When WRe (Cmmm) (+2% biaxial strain in the (100) plane) is calculated with EAM (force field) (remark: without LO-TO splitting), the top optical phonon is 188 cm-1.
When ZrCu2Ag intermetallic (Fm-3m, No. 225) is calculated with MACE-MPA-0 (machine-learned potential) (remark: without LO-TO splitting), the top optical phonon is 168 cm-1.
We ran DFT-PBE on the indium aluminum phosphide InAl4P5 (R3m, No. 160) (remark: without LO-TO splitting) and found that its top optical phonon is 458 cm-1.
We ran PET-MAD-S 1.6 (machine-learned potential) on Ag2Mg2CS (P4mm) (remark: without LO-TO splitting) and found that its top optical phonon is 555 cm-1.
When NiAs-type ferrous telluride is calculated with PET-OMat-S (machine-learned potential) (remark: without LO-TO splitting), the top optical phonon is 167 cm-1.
When Hg2SSe (P3m1, No. 156) (using the Cd2SSe cell parameters) is calculated with PET-MAD-S 1.6 (machine-learned potential) (remark: without LO-TO splitting), the top optical phonon is 274 cm-1.
When the barium calcium hafnium oxide BaCaHf2O6 (Amm2, No. 38) is calculated with DFT (LDA) (remark: without LO-TO splitting), the top optical phonon is 822 cm-1.
When the indium gallium aluminum oxide InGaAl2O6 (Cm, No. 8) is calculated with MACE-MPA-0 (machine-learned potential) (remark: without LO-TO splitting), the top optical phonon is 770 cm-1.
When Ge2SSe (Pmn21) is calculated with rev-vdW-DF2 (remark: without LO-TO splitting), the top optical phonon is 291 cm-1.
When Cd2Hg2S3Te (P3m1) is calculated with DFT-PBE (remark: without LO-TO splitting), the top optical phonon is 267 cm-1.
We ran PET-OMat-S (machine-learned potential) on the iron hafnium niobium oxide FeHf2NbO8 (Cmm2, No. 35) (remark: without LO-TO splitting) and found that its top optical phonon is 782 cm-1.
When the hafnium tin oxide HfSnO4 (P-4m2, No. 115) (using the HfTiO4 cell parameters) is calculated with DFT-PBE (remark: without LO-TO splitting), the top optical phonon is 730 cm-1.
We ran PET-MAD-S 1.6+D3(BJ) (machine-learned potential) on InTaS2Se2 (Pm, No. 6) ((100)-plane biaxial strain: +1%, cell clamped out of plane) (remark: without LO-TO splitting) and found that its top optical phonon is 335 cm-1.
We ran optB86b-vdW on Al2CS (R3m) (+2% uniaxial strain along [11-20]) (remark: without LO-TO splitting) and found that its top optical phonon is 723 cm-1.
We ran PBE+D3(BJ) on In2O2ClBr (Pmm2, No. 25) (sheared by +0.75% between the [100] and [001] axes) (remark: without LO-TO splitting) and found that its top optical phonon is 604 cm-1.
We ran SevenNet-l3i5+D3(BJ) (machine-learned potential) on MgHgZn3S5 (R3m) (remark: without LO-TO splitting) and found that its top optical phonon is 381 cm-1.